Within mBEEF, Cd₃HgMg₂Te₆ (space group P3m1, No. 156) (remark: doubtful: it includes the strain energy of another functional's geometry) is found to have an E_form of -0.66 eV per atom. Within HSEsol+SOC, Se₄SnTi (space group C2/m, No. 12) (-1.2% biaxial strain in the (100) plane) is found to have a theoretical band gap of 0.00 eV. Within TM, HgMg₃Se₂Te₂ (space group Amm2, No. 38) is found to have an E_form of -0.78 eV per atom. KLuO₂ (space group P6₃/mmc, No. 194) (on the lattice of KYO2) was studied in PBEsol, where its low-frequency dielectric constant equals 16.2.